DFT results

DLPNO-CCSD(T)/CBS//B3LYP-D4 plus ωB97M-V/SMD solvation predicts that the Si–N bond-breaking reaction between HF2⁻ and a cluster mimicking silicon nitride (Si(OH)2F-NHSiH3) under aqueous conditions (3 additional explicit water molecules, 1 M etchant, associative mechanism) (remark: this method missed its lab check) has a Gibbs free energy of association of the separated reactants into the reactant complex at 25 °C of 11.8 kJ/mol, a first transition-state free energy with respect to infinitely separated reactants (silicon–fluorine bond formation and hydrogen transfer, 25 °C) of 47.3 kJ/mol, a ΔG(INT1, adduct) at 25 °C relative to separated reactants of 7.2 kJ/mol, a G_rel of the 2nd TS (2 H transfers, T = 25 °C, zero at isolated reactants) of 37.7 kJ/mol, a G(INT2, adduct) − G(separated reactants) at 25 °C of -8.1 kJ/mol and a Gibbs free energy of TS3 (Si-N bond cleavage) relative to the separated reactants at 25 °C of -4.5 kJ/mol.

scalar-relativistic LDA predicts that an isolated neutral Pd–W atom pair (lowest electronic state obtained, classical binary collision, repulsive part of the potential only, energy in the centre-of-mass frame) (remark: not checked against measurements) has a momentum-transfer cross section at 100 eV of 4.85 Å², a momentum-transfer cross section at 300 eV of 3.28 Å², a momentum-transfer cross section at 1000 eV of 1.96 Å² and a momentum-transfer cross section at 3000 eV of 1.12 Å².

harmonic transition-state theory on RPBE//rev-vdW-DF2 gives the reaction Ta((CH3)3CN)(NH)* → Ta((CH3)3CNH)N* on N-terminated ε-TaN(10-11) a 200 °C forward rate constant, log10(k/s⁻¹) of -2.6, a 300 °C forward rate constant, log10(k/s⁻¹) of 0.2, a 400 °C forward rate constant, log10(k/s⁻¹) of 2.2 and a decadic logarithm of the backward rate coefficient in s⁻¹ at 300 °C of 2.7.

PBEsol predicts that anatase TiO2 with 1 Al for Ti and 1 P for Ti in 8 formula units (lowest arrangement found, stress-free, space group P1, the ideal anatase cell's axes a ≤ b) (remark: the same calculation in PBEsol on the r2SCAN+rVV10 structure missed its lab check) has a clamped-ion permittivity ε∞,a of 5.68, a bb component of the electronic dielectric tensor of 5.28 and a c-axis electronic dielectric constant of 5.15.

HSE06 predicts that wurtzite AlN with Cr on 16.7% of the cation sites (stress-free, one quasi-random Al40Cr8N48 cell, single domain) (remark: not checked against measurements) has a stiffness matrix element C11 of 303 GPa, a stiffness matrix element C12 of 215 GPa, a stiffness matrix element C13 of 133 GPa, a stiffness matrix element C33 of 276 GPa and a stiffness matrix element C44 of 112 GPa.

PBEsol on HSE06 geometries predicts that C(i) in 4H-silicon carbide (4H polytype, charge -1, spin 1/2, about Cs symmetry, nucleus: C with 1 C at 1.43 Å and 2 Si at 1.78 Å, with the most spin) has an isotropic HFCC for ¹³C of 37.0 MHz, a b(¹³C) (where A∥ = a + 2b) of 50.7 MHz and a Voronoi atomic spin population ρ of 0.528 electrons.

binary-encounter-Bethe (BEB) theory on Hartree-Fock orbitals with an ωB97M-V threshold gives gaseous Se(iPr) (name: isopropylselenium) (remark: not checked against measurements) a Maxwell-averaged electron ionisation rate coefficient ⟨σv⟩ at Te = 2 eV of 4.7e-16 m³/s, a Maxwell-averaged electron ionisation rate coefficient ⟨σv⟩ at Te = 3 eV of 3.3e-15 m³/s, a Maxwell-averaged electron ionisation rate coefficient ⟨σv⟩ at Te = 5 eV of 1.9e-14 m³/s and a Maxwell-averaged electron ionisation rate coefficient ⟨σv⟩ at Te = 10 eV of 9e-14 m³/s.

a collision-limit estimate on ωB97M-V//PBE0-D3(BJ) predicts that the gas-phase reaction TiCl3(SH) → TiCl3 + SH (remark: not checked against measurements; unsure, as CCSD(T) disagrees) has an upper-limit estimate of log10(k∞ / s⁻¹) at T = 200 °C of -10.0, an upper-limit estimate of log10(k∞ / s⁻¹) at T = 300 °C of -5.3 and an upper-limit estimate of log10(k∞ / s⁻¹) at T = 400 °C of -2.0.

r2SCAN predicts that an O atom (bonded to 2 In and 1 Ga; 3.98 Å from the defect) at interstitial H (charge +1; as a hydroxyl; nearest metals Ga at 2.3 Å, In at 2.7 Å, In at 2.8 Å, Ga at 2.8 Å and In at 3.0 Å) in amorphous InGaZnO4 (remark: not checked against measurements; a learned potential made the glass; without the cell's charged background, about 0.2 eV higher per unit of positive charge; with the core hole its sign may differ) has an O 1s XPS binding energy shift (initial-state approximation) referenced to the mean of all O sites in the defect-free film of 0.05 eV and a change in the atom's initial-state O 1s binding energy on introducing the defect of 0.04 eV.

transition-state theory on r2SCAN+rVV10 gives MoO2Cl2 adsorbed on a full inhibitor layer of (diethylamino)trimethylsilane (bound by SiMe3(NEt2) + H* → SiC3H9* + C4H11N; 2.8 per nm²), less one molecule per cell, on non-crystalline SiO2 with 4.1 surface OH groups per square nanometer (1.45 nm² supercell) (remark: not checked against measurements; one patch of a glass that a learned potential made; the slab has a lower form; with estimated vibrations) a log10 of the rate coefficient for molecular desorption in s⁻¹ at 250 °C of 12.0.

r2SCAN gives a Zn atom (bonded to 4 O; 3.77 Å from the defect) at an O vacancy (charge 0; the missing O was bonded to 1 In, 1 Ga and 1 Zn; nearest metals Ga at 1.6 Å, Zn at 1.8 Å, In at 2.0 Å, Zn at 3.4 Å and Ga at 3.5 Å) in In-Ga-Zn oxide (amorphous, 1:2:1 metal atomic ratio) (remark: such values missed their lab check; a learned potential made the glass) a zinc-67 quadrupolar coupling C_Q of 19.5 MHz and an asymmetry parameter η of the electric field gradient tensor of 0.87.

r2SCAN predicts that C1 (CaF2-type) CoSi2 with Sn substituted on Co sites at the Σ11 (113)[1-10] symmetric tilt grain boundary (substituted for Co where the boundary is most open, one solute atom per 0.94 nm² of grain boundary) (remark: not checked against measurements) has a segregation energy relative to a substitutional site in bulk CoSi2 (negative = favorable segregation) of -0.80 eV.

ωB97M-V//ωB97X-D3(BJ) predicts that the gas-phase dissociation GeCl3(dmp) → GeCl2(dmp) + Cl (dmp: 3-dimethylaminopropyl) (remark: not checked against measurements) has a 0 K bond dissociation energy of 3.77 eV.

r2SCAN+rVV10 gives polar orthorhombic (Pca21) ZrO2 ((111) film at +2% biaxial strain, single domain, axis 1 the long one and 3 along the polarization as counted from fluorite) a frozen-ion piezoelectric stress coefficient e33 of 0.65 C/m2, an internal-strain contribution to the piezoelectric constant e33 of -2.27 C/m2 and a clamped-ion elastic stiffness constant c33 of 410 GPa.

r2SCAN+rVV10 gives the reaction H2O(g) → OH* + H* (dissociative adsorption) at two neighbouring rebonded atoms at a step's foot (bare Si and bare Si) on clean Si(001)-2×1 with rebonded SB steps (4.73 nm² cell) (remark: not checked against measurements; the steps were kept buckled, though a level form with spins is lower in some methods) a binding energy before reaction (negative if bound) of -0.95 eV.

detailed balance with unit sticking on RPBE//rev-vdW-DF2 gives AlI3/Mo(111) (remark: the same calculation in rev-vdW-DF2 missed its lab check on binding energies) a log10 of the rate constant for desorption in s⁻¹ at 200 °C of -17.9, a log10 of the rate constant for desorption in s⁻¹ at 300 °C of -11.8 and a log10 of the rate constant for desorption in s⁻¹ at 400 °C of -7.5.